DFT results

We ran HSE06 on As3Ga4In2N2Sb (space group P1) and found that its calculated band gap E_g is 0.0 eV. When titanium orthosilicate (space group Cmmm) is calculated with CAM-B3LYP, the calculated band gap E_g is 5.9 eV. We ran PBEsol on sodium tetrafluorobromate (space group I-4) and found that its ε_∞ (isotropic average) is 1.991, its long-wavelength refractive index n_∞ averaged over polarisation directions is 1.411 and its extraordinary minus ordinary refractive index is -0.206. When As2CaO8Sn (space group C2/m) is calculated with r2SCAN, the minimum optical phonon frequency ω_min at the Γ point (imaginary modes negative) is 32.22 cm⁻¹. When C4HfSi2W (space group P3m1) is calculated with PET-OMAD-S (machine-learned potential), the volume per atom is 12 Å³/atom. When La2NaO6Ru (space group C2/m) is calculated with PBEsol (remark: not the ground state), the aggregate shear-wave velocity V_S is 2.132 km/s and the Debye temperature Θ_D from the average sound velocity is 304.0 K. We ran PBEsol on ordered Sn0.25Ge0.5Si0.25S2 (space group P-4) and found that its calculated E_g (direct) is 2.289 eV. We ran r2SCAN on Y3ScS8 (space group P1) and found that its hole conductivity effective mass (directional harmonic mean) is 0.929 m₀, its highest phonon frequency at q = 0 for the cell used in the calculation is 518.5 cm⁻¹ and its mixing enthalpy with respect to C2/m YS2 and C2/m ScS2 is 10.95 meV per atom. When GaMgPd2 (space group P4/mmm) is calculated with HSE06, the formation energy is -0.9 eV atom⁻¹. We ran r2SCAN on yuanjiangite (AuSn) (+1% uniaxial strain along [11-20]) (remark: doubtful: the k-mesh, or the interpolation on it, may be too coarse; without LO-TO splitting) and found that its maximum zone-center phonon frequency (no LO-TO splitting) is 155 cm⁻¹. We ran rVV10 on Ni3Sb (space group Pm-3m) and found that its near-Fermi-level density of states (DOS, window half-width ≈ 0.2 eV) is 0.965 states/eV per atom and its average band velocity magnitude at E_F is 2.585 10⁵ m/s. We ran HSE06 on CuS2Sc (space group P3m1) and found that its formation energy is -1.5 eV atom⁻¹. When MoSi2-type AlAu2 (-1% biaxial strain in the (001) plane) is calculated with HSE12, the calculated band gap E_g is 0.0 eV. Measurements on unstrained AlAu2 (phase not stated) find a band gap of 0 eV (metallic, no gap). We ran LDA on ordered Ta3Se0.5S0.5 (space group Pm-3) and found that its formation energy is -0.1 eV atom⁻¹. When O4Sn3Zn (space group Pmm2) is calculated with rVV10, the bulk elastic modulus is 32 GPa. When HgPb2S3 (space group Cmcm) is calculated with mBJ, the calculated band gap E_g is 0.8 eV. When 27R-silicon carbide (-1.5% uniaxial strain along [1-100]) is calculated with GW (G0W0 from r²SCAN), the calculated E_g (direct) is 4.148 eV. As measured, unstrained SiC (cubic, F-43m) has a smallest direct gap of 6.0 eV (300 K). We ran PET-MAD-S 1.6 (machine-learned potential) on Br5Li3Tl2 (space group C2/m) and found that its Debye temperature Θ_D from the average sound velocity is 146.1 K. When ordered PtSe1.2Te0.8 (space group P3m1) (+1.5% uniaxial strain along [11-20]) is calculated with HSE06+D3(BJ), the volume per atom is 21 Å³/atom. We ran r²SCAN+SOC on ordered Cs1.5Rb0.5SbF5 (space group Amm2) (remark: doubtful: it includes the strain energy of another functional's geometry) and found that its formation energy is -2.8 eV atom⁻¹. When V2CuAl (space group P4/mmm) is calculated with r2SCAN, the formation energy is -0.2 eV atom⁻¹. We ran r2SCAN on CSi2Sn5 (space group P3m1) (at 2 GPa) (remark: without LO-TO splitting) and found that its maximum zone-center phonon frequency (no LO-TO splitting) is 702 cm⁻¹. When Cu3Pt (space group Cmmm) is calculated with LDA, the volume per atom is 12 Å³/atom. When Mn4BC (space group I422) is calculated with PBEsol, the formation energy is -0.2 eV atom⁻¹.